Calculated properties

## a-InGaZnO<sub>4</sub> (cooling rate 270 K/ps), O atom (bonded to 2 In and 1 Zn; 3.36 Å from the defect) at an O vacancy (charge +2; the missing O was bonded to 2 In and 1 Ga; nearest metals Ga at 2.1 Å, In at 2.4 Å, In at 2.8 Å, Ga at 3.5 Å and In at 3.8 Å)
LAK on r²SCAN geometries results
remark: such values missed their lab check; a learned potential made the glass; includes a lasting rearrangement of the glass
oxygen-17 quadrupolar coupling C_Q: 5.29 MHz